Simulation summary

Within PBEsol on rescaled r2SCAN geometries (VASP), Sn substituting for Ga at the (110) antiphase boundary in cubic gallium(III) phosphide (F-43m) (boundary with a lateral offset from the ideal structure, +1 charge state, energy at its bulk site set to zero) (remark: not checked against measurements) is found to have a relative energy of the site adjacent to 3 P and 1 Ga atoms at a distance of 0.9 Å from the middle of the fault of -0.287 eV and an E_seg (2.9 Å from the fault midplane, coordinated by 4 P) of -0.014 eV.

Within RPBE on rescaled r2SCAN geometries (VASP), Ni on Al's site at the coherent twin boundary on (111) in Al (Fm-3m) (relative to its site in the bulk) (remark: not checked against measurements) is found to have an E_seg (hexagonal stacking, 0.0 Å from the fault midplane) of 0.033 eV, a site energy ΔE in a cubic (ABC) stacking environment, 2.3 Å from the central plane of the planar defect of 0.072 eV and a site energy ΔE in a cubic (ABC) stacking environment, 4.6 Å from the central plane of the planar defect of -0.020 eV.